Calculations on a single Sr atom on free-standing graphene with a divacancy whose rim is decorated with one H on each of its 4 atoms (adatom binding site, substrate supercell of 74 atoms) with r²SCAN+rVV10 yield a WF, atom side of 2.93 eV.

With rev-vdW-DF2, we obtain for atomic F adlayer on Rh(111) (1.01 nm² surface supercell) a Φ at 7.9 adsorbates per nm² of 7.49 eV, a q_Bader per adsorbate (average, 7.9 nm⁻²) of -0.54 e, a Φ at 9.9 adsorbates per nm² of 7.80 eV, a q_Bader per adsorbate (average, 9.9 nm⁻²) of -0.53 e, a Φ at 11.9 adsorbates per nm² of 8.14 eV and a q_Bader per adsorbate (average, 11.9 nm⁻²) of -0.52 e.

Calculations on a free-standing 0.78 nm thick (001) film of WSi2 (space group I4/mmm) (6 atomic layers, both faces Si-terminated and cut 1.29 Å above the next W layer) with RPBE on rescaled r²SCAN geometries (remark: this method missed its lab check on elements' work functions) yield a Φ of 4.45 eV.

Calculations on an adlayer of atomic Zn on Cu(111) (0.9 nm² cell) with rev-vdW-DF2 (remark: lies above a mixture of thinner and denser layers in rev-vdW-DF2) yield a Φ at 11.1 adsorbates per nm² of 4.59 eV, a q_Bader per adsorbate (average, 11.1 nm⁻²) of 0.07 e, a Φ at 13.3 adsorbates per nm² of 4.61 eV, a q_Bader per adsorbate (average, 13.3 nm⁻²) of 0.06 e, a Φ at 15.5 adsorbates per nm² of 4.64 eV and a q_Bader per adsorbate (average, 15.5 nm⁻²) of 0.06 e.

With r²SCAN+rVV10, we obtain for a coherent epitaxial Pt film on Mg(0001) (1 monolayer) a surface work function of 4.91 eV, a nearest-neighbor distance from the first layer to substrate Mg of 2.57 angstrom, a magnitude of the Hirshfeld spin moment per top-layer atom of 0.00 μ_B and an εd − EF (top layer) of -2.09 eV.

Calculations on a free-standing 0.64 nm thick (100) film of TiN (space group Fm-3m) (3 atomic layers, with 5.6 Cl atoms/nm² adsorbed in an ordered layer on the top face) with r2SCAN meta-GGA (remark: this method missed its lab check on elements' work functions) yield a work function Φ averaged over both faces of 4.23 eV.

With r²SCAN+rVV10, we obtain for a coherent epitaxial Mo film on Os(0001) (3 ML) a surface work function of 5.17 eV, a nearest-neighbor distance from the first layer to substrate Os of 2.72 angstrom, a Bader charge per atom in the first layer of 0.29 e, a magnitude of the Hirshfeld spin moment per top-layer atom of 0.00 μ_B and an εd − EF (top layer) of 0.01 eV.

Calculations on a layer of adsorbed CH₃C on Si-terminated TiSi(210) (lattice parameters b < c < a) (0.97 nm² surface supercell) with rev-vdW-DF2 (remark: a forced packing, past saturation) yield a Φ at 11.3 adsorbates per nm² of 3.50 eV and a q_Bader per adsorbate (average, 11.3 nm⁻²) of -1.44 e.

With r²SCAN+rVV10, we obtain for a coherent epitaxial Os film on Al(100) (2 ML) a surface work function of 5.32 eV, a nearest-neighbor distance from the first layer to substrate Al of 2.67 angstrom, a magnitude of the Hirshfeld spin moment per top-layer atom of 0.75 μ_B and an εd − EF (top layer) of -1.55 eV.

With rev-vdW-DF2, we obtain for OH adsorbed on Ir(211) (1.09 nm² surface supercell) (remark: at best metastable in rev-vdW-DF2; lies above a mixture of thinner and denser layers in rev-vdW-DF2) a Φ at 7.3 adsorbates per nm² of 5.39 eV, a q_Bader per adsorbate (average, 7.3 nm⁻²) of -0.41 e, a Φ at 9.1 adsorbates per nm² of 5.38 eV and a q_Bader per adsorbate (average, 9.1 nm⁻²) of -0.41 e.

With rev-vdW-DF2, we obtain for the Mo/N-terminated (001) surface of β-phase Mo₂N with a layer of adsorbed I atoms (1.08 nm² surface supercell) a Φ at 6.5 adsorbates per nm² of 4.62 eV and a q_Bader per adsorbate (average, 6.5 nm⁻²) of -0.35 e.

Calculations on H adatoms on the Ni-terminated (100) surface of δ-Ni₂Si (axes b < a < c) (1.05 nm² surface supercell) with rev-vdW-DF2 yield a Φ at 1.0 adsorbates per nm² of 5.00 eV, a q_Bader per adsorbate (average, 1.0 nm⁻²) of -0.22 e, a Φ at 3.8 adsorbates per nm² of 5.20 eV, a q_Bader per adsorbate (average, 3.8 nm⁻²) of -0.21 e, a Φ at 7.6 adsorbates per nm² of 5.42 eV and a q_Bader per adsorbate (average, 7.6 nm⁻²) of -0.32 e.

With r²SCAN+rVV10, we obtain for a coherent epitaxial Pt film on Zr(0001) (3 ML) (remark: the slab's magnetism may be an artefact) a surface work function of 5.50 eV, a nearest-neighbor distance from the first layer to substrate Zr of 2.69 angstrom, a magnitude of the Hirshfeld spin moment per top-layer atom of 0.00 μ_B and an εd − EF (top layer) of -2.03 eV.

Calculations on a freestanding 0.57-nm-diameter nanowire oriented along the [001] direction of nickel monosilicide (space group Pnma) (12 atoms per unit cell, composition Ni₆Si₆) with RPBE on rescaled r²SCAN geometries (remark: this method missed its lab check on elements' work functions; partly reconstructed from the ideal cut) yield a Φ of 4.34 eV.

With RPBE on rescaled r²SCAN geometries, we obtain for a freestanding 0.48-nm-diameter nanowire oriented along the [100] direction of Mo₃Al (space group Pm3̄n) (6 atoms per unit cell, composition Al₂Mo₄) (remark: this method missed its lab check on elements' work functions) a Φ of 3.81 eV.

With RPBE on rescaled r²SCAN geometries, we obtain for a freestanding 1.12 nm thick membrane with (111) surface orientation, made of IrAl (space group Pm3̄m) (13-layer slab, Al-terminated on both sides) (remark: this method missed its lab check on elements' work functions) a Φ of 4.58 eV.

With r2SCAN meta-GGA, we obtain for a free-standing 1.13 nm thick (11-20) film of MoP (space group P-6m2) (7 atomic layers) (remark: this method missed its lab check on elements' work functions; magnetic here, unlike the bulk, perhaps spuriously) a Φ of 4.48 eV.

With rev-vdW-DF2, we obtain for isolated Re atom on substrate-free 1H-TaS₂ single layer with a through-thickness S divacancy, one S atom missing from each face at the same lateral site (adatom binding site, substrate supercell of 46 atoms) a WF, atom side of 5.82 eV.

Calculations on a free-standing 1.21 nm thick (110) film of NiAl (space group Pm-3m) (6 atomic layers, with 8.6 F atoms/nm² adsorbed in an ordered layer on the top face) with RPBE on rescaled r²SCAN geometries (remark: this method missed its lab check on elements' work functions) yield a work function Φ averaged over both faces of 4.89 eV.

With PBEsol on rescaled r²SCAN geometries, we obtain for a freestanding 1.06-nm-diameter nanowire oriented along the [100] direction of niobium (space group Im3̄m) (periodic cell containing 16 atoms) (remark: this method missed its lab check on elements' work functions; run without spin, though it may be magnetic) a Φ of 3.87 eV.

With r²SCAN+rVV10, we obtain for pseudomorphic Pd on Fe(100) (2 monolayers) a surface work function of 5.16 eV, a nearest-neighbor distance from the first layer to substrate Fe of 2.55 angstrom, a Bader charge per atom in the first layer of -0.31 e, a magnitude of the Hirshfeld spin moment per top-layer atom of 0.09 μ_B and an εd − EF (top layer) of -1.48 eV.

With r²SCAN+rVV10, we obtain for an isolated Mg atom on suspended graphene with a 555-777 reconstructed double vacancy (adatom binding site, substrate supercell of 70 atoms) a WF, atom side of 4.47 eV.

With rev-vdW-DF2, we obtain for CO on Si-terminated t-MoSi₂(112) (1.24 nm² surface supercell) a Φ at 0.8 adsorbates per nm² of 4.77 eV and a q_Bader per adsorbate (average, 0.8 nm⁻²) of -0.42 e.

Calculations on Al(CH₃) adsorbed on W(110) (1.14 nm² surface supercell) with rev-vdW-DF2 (remark: lies above a mixture of thinner and denser layers in rev-vdW-DF2) yield a Φ at 3.5 adsorbates per nm² of 4.75 eV and a q_Bader per adsorbate (average, 3.5 nm⁻²) of 0.75 e.

With r²SCAN+rVV10, we obtain for a single Ru atom on free-standing graphene with a one-ring six-atom hole (adatom binding site, substrate supercell of 66 atoms) a WF, atom side of 4.78 eV.

Calculations on atomic chlorine adsorbed as a layer on Co/Si-terminated CoSi₂(110) (1.21 nm² surface supercell) with rev-vdW-DF2 yield a Φ at 0.8 adsorbates per nm² of 5.11 eV, a q_Bader per adsorbate (average, 0.8 nm⁻²) of -0.64 e, a Φ at 3.3 adsorbates per nm² of 5.13 eV, a q_Bader per adsorbate (average, 3.3 nm⁻²) of -0.63 e, a Φ at 4.9 adsorbates per nm² of 5.12 eV and a q_Bader per adsorbate (average, 4.9 nm⁻²) of -0.63 e.

Calculations on NH₃/Al₃Sc(111), Al/Sc-terminated surface (1.16 nm² surface supercell) with rev-vdW-DF2 yield a Φ at 0.9 adsorbates per nm² of 3.77 eV, a q_Bader per adsorbate (average, 0.9 nm⁻²) of 0.00 e, a Φ at 3.4 adsorbates per nm² of 2.47 eV, a q_Bader per adsorbate (average, 3.4 nm⁻²) of -0.05 e, a Φ at 4.3 adsorbates per nm² of 2.28 eV and a q_Bader per adsorbate (average, 4.3 nm⁻²) of -0.09 e.

With rev-vdW-DF2//r²SCAN+rVV10, we obtain for initially bare RuAl(110), after adsorbing 4.0 Cl per nm² (1.00 nm² cell) (remark: r2SCAN+rVV10 missed its lab check on level shifts; r2SCAN+rVV10's magnetism here may be an artefact) a surface work function of 5.09 eV and a ΔΦ relative to the unmodified surface of 0.16 eV.

Calculations on a coherent epitaxial Ir film on Rh(100) (1 monolayer) with r²SCAN+rVV10 yield a surface work function of 5.75 eV, a nearest-neighbor distance from the first layer to substrate Rh of 2.63 angstrom, a Bader charge per atom in the first layer of -0.09 e, a magnitude of the Hirshfeld spin moment per top-layer atom of 0.00 μ_B and an εd − EF (top layer) of -2.10 eV.

With r²SCAN+rVV10, we obtain for a coherent epitaxial Ir film on Ag(100) (2 ML) a surface work function of 5.89 eV, a nearest-neighbor distance from the first layer to substrate Ag of 2.88 angstrom, a Bader charge per atom in the first layer of -0.05 e, a magnitude of the Hirshfeld spin moment per top-layer atom of 0.28 μ_B and an εd − EF (top layer) of -2.13 eV.

With rev-vdW-DF2, we obtain for an adlayer of SiH on Si-terminated Mo5Si3(110) (1.01 nm² cell) (remark: at best metastable in rev-vdW-DF2; lies above a mixture of thinner and denser layers in rev-vdW-DF2) a Φ at 14.9 adsorbates per nm² of 4.35 eV and a q_Bader per adsorbate (average, 14.9 nm⁻²) of -0.03 e.

With RPBE on rescaled PBEsol geometries, we obtain for a freestanding 2.99 nm thick membrane with (110) surface orientation, made of cobalt aluminide (space group Pm3̄m) (15 monolayers) (remark: this method missed its lab check on elements' work functions) a Φ of 4.73 eV.